r2SCAN predicts that monoclinic LaScSi2O7 (space group C2, No. 5) (+1.6% biaxial strain parallel to (010)) has a longest distance from O to its first shell of neighbours of 1.685 Å and a strain normal to the (010) plane of -1.675 %.

r2SCAN gives HfTiO4 (space group Cm) (+2% biaxial strain in the (010) plane) a longest distance from O to its first shell of neighbours of 2.387 Å and a strain normal to the (010) plane of -1.548 %.

PBE predicts that triclinic CuWO4 (space group P-1, No. 2) has a longest distance from O to its first shell of neighbours of 2.037 Å.

rVV10 predicts that monoclinic CrMo3O12 (space group Pm, No. 6) has a longest distance from O to its first shell of neighbours of 1.946 Å.

PBEsol predicts that orthorhombic W2MoO9 (space group Cmmm, No. 65) (+1.5% biaxial strain parallel to (001)) has a longest distance from O to its first shell of neighbours of 1.929 Å and a strain normal to the (001) plane of -0.171 %.

PBE predicts that SiO2 (space group Cc) (+2% uniaxial strain along [010]) has a longest distance from O to its first shell of neighbours of 1.627 Å and a mean transverse strain of 0.020 %.

PBEsol predicts that Mg4SnZnO6 (space group P2/m) (at 6 GPa) has a longest distance from O to its first shell of neighbours of 2.376 Å and a change in volume of -3.821 %.

PBEsol gives Ta2O5 (space group Pmm2) (+2.4% biaxial strain in the (001) plane) a longest distance from O to its first shell of neighbours of 2.097 Å and a strain normal to the (001) plane of -1.343 %.

PBEsol gives monoclinic ordered Mg0.2Cd0.8O (space group Cm, No. 8) (ε_[010] = +1%, uniaxial) a longest distance from O to its first shell of neighbours of 2.196 Å and a mean transverse strain of -0.405 %.

PBEsol gives monoclinic ordered Ge0.75Si0.25O2 (space group C2/m, No. 12) (ε_[100] = +0.75%, uniaxial) a longest distance from O to its first shell of neighbours of 1.929 Å and a mean transverse strain of -0.239 %.

PBEsol gives monoclinic In3Cu5O4 (space group Cm, No. 8) (-1% biaxial strain parallel to (010)) a longest distance from O to its first shell of neighbours of 1.869 Å and a strain normal to the (010) plane of 1.458 %.

PBEsol predicts that monoclinic ordered Sn0.5Si0.5O2 (space group P21, No. 4) (ε_[001] = +1.5%, uniaxial) has a longest distance from O to its first shell of neighbours of 1.641 Å.

PBEsol gives orthorhombic MgZnSiO4 (space group Imma, No. 74) (ε_[001] = -1.2%, uniaxial) a longest distance from O to its first shell of neighbours of 1.669 Å and a mean transverse strain of 0.389 %.

PBEsol predicts that orthorhombic ZnSiO3 (space group Imm2, No. 44) (+1% biaxial strain parallel to (010)) has a longest distance from O to its first shell of neighbours of 2.027 Å and a strain normal to the (010) plane of -0.644 %.

PBE predicts that monoclinic ordered AlTa0.5Nb0.5O4 (space group Cm, No. 8) (-2.4% biaxial strain parallel to (010)) has a longest distance from O to its first shell of neighbours of 2.142 Å and a strain normal to the (010) plane of 1.591 %.

r2SCAN predicts that orthorhombic HfTaGeO6 (space group Imm2, No. 44) (external pressure of 15 GPa) has a longest distance from O to its first shell of neighbours of 2.505 Å and a change in volume of -5.564 %.

PBEsol predicts that orthorhombic MgCu2O3 (space group Pmmn, No. 59) (-1.5% biaxial strain parallel to (001)) has a longest distance from O to its first shell of neighbours of 2.182 Å and a strain normal to the (001) plane of 1.563 %.

PBEsol gives monoclinic ScBiO3 (space group Cc, No. 9) (-1.2% biaxial strain parallel to (100)) a longest distance from O to its first shell of neighbours of 2.438 Å and a strain normal to the (100) plane of 0.784 %.

r2SCAN predicts that monoclinic Li4GeCO6 (space group C2, No. 5) (external pressure of 16 GPa) has a longest distance from O to its first shell of neighbours of 1.866 Å and a change in volume of -15.40 %.

PBEsol gives ZrMoO5 (space group Pm) (-2% biaxial strain in the (010) plane) a longest distance from O to its first shell of neighbours of 2.104 Å and a strain normal to the (010) plane of 0.272 %.

PBEsol gives orthorhombic Sr2ScNbO6 (space group Amm2, No. 38) (-1.5% biaxial strain parallel to (010)) a longest distance from O to its first shell of neighbours of 2.142 Å and a strain normal to the (010) plane of 1.070 %.

r2SCAN gives monoclinic I2O5 (space group P21/c, No. 14) (+1.5% biaxial strain parallel to (010)) a longest distance from O to its first shell of neighbours of 1.971 Å and a strain normal to the (010) plane of -0.999 %.

r2SCAN gives monoclinic ZrGeSi2O8 (space group C2/m, No. 12) (external pressure of 8 GPa) a longest distance from O to its first shell of neighbours of 2.030 Å and a change in volume of -2.777 %.

r2SCAN predicts that monoclinic ordered In0.5Al1.5O3 (space group Cm, No. 8) (+0.8% biaxial strain parallel to (010)) has a longest distance from O to its first shell of neighbours of 2.185 Å and a strain normal to the (010) plane of -0.435 %.

PBE predicts that orthorhombic LaYAl2O6 (space group Imm2, No. 44) (+0.5% biaxial strain parallel to (001)) has a longest distance from O to its first shell of neighbours of 1.959 Å and a strain normal to the (001) plane of -0.271 %.

PBEsol predicts that BaPbSn2O6 (space group Amm2) has a longest distance from O to its first shell of neighbours of 2.080 Å.

PBEsol gives Ti2N2O (space group Cmc21) a longest distance from O to its first shell of neighbours of 1.810 Å.

PBE predicts that orthorhombic Rb2PbO3 (space group Cmc21, No. 36) (-2% biaxial strain parallel to (001)) has a longest distance from O to its first shell of neighbours of 2.227 Å and a strain normal to the (001) plane of 0.799 %.

PBE predicts that monoclinic Sr2MgB2O6 (space group C2/m, No. 12) (-0.75% biaxial strain parallel to (010)) has a longest distance from O to its first shell of neighbours of 1.398 Å and a strain normal to the (010) plane of 0.334 %.

PBEsol predicts that Pb2ZrSnO6 (space group Cm) (+1.2% biaxial strain in the (001) plane) has a longest distance from O to its first shell of neighbours of 2.223 Å and a strain normal to the (001) plane of -1.007 %.

PBE predicts that orthorhombic Ti2NbVO8 (space group Cmm2, No. 35) (ε_[010] = +2.4%, uniaxial) has a longest distance from O to its first shell of neighbours of 2.129 Å and a mean transverse strain of -0.232 %.

PBEsol gives orthorhombic CuGaO2 (space group Cmc21, No. 36) (external pressure of 10 GPa) a longest distance from O to its first shell of neighbours of 2.045 Å and a change in volume of -6.381 %.